Simulation summary

* Fe₇Li₄O₁₂ (space group C2/m): r2SCAN+U magnetization allowing for noncollinear spins 0.00 T, resultant moment per magnetic site with spin orientations relaxed 0.00 Bohr magnetons